First-principles data

Crystal, Symmetry, System, Theory, Result
manganese nickel fluoride (MnNiF4), "Cmmm, no. 65", -, hybrid DFT (HSE06), computed energy separation between the highest filled and lowest empty states 4.194 eV; maximum local spin moment 4.201 Bohr magnetons
β-Cu2O7P2, "C2/m, no. 12", "(110) face, 15.6 Å slab", DFT (PBE), mean nearest-neighbour (NN) spacing 1.613 angstrom; slab thickness d between the centres of the outermost atoms 14.20 angstrom; separation of the closest pair of atoms 1.524 angstrom
AgPd3 intermetallic, "Pm-3m, no. 221", -, DFT (PBE), theoretical density 11.19 g/cm^3; mean nearest-neighbour (NN) spacing 2.819 angstrom; lattice parameter a 3.987 angstrom; average nearest-neighbor distance around Ag (CN = 12) 2.819 angstrom; average nearest-neighbor distance around Pd (CN = 12) 2.819 angstrom
barium manganese tin oxide (Ba2MnSnO6), "P-3m1, no. 164", -, PBEsol+U, magnetization M 0.30 μ_B/atom